formula & space group & system & functional & result \\
\hline
ordered Sn0.5Ge0.5Se & Cm & - & PBEsol & ΔEf -0.34 eV/atom \\
CoPdSi2 & P2_1 & +1% biaxial strain in the (001) plane & PBE & DOS near EF (about ±0.2 eV) 0.443 states/eV per atom; elastic strain energy 1.450 meV per atom; average in-plane stress (σxx + σyy)/2 (tensile > 0) 1.858 GPa \\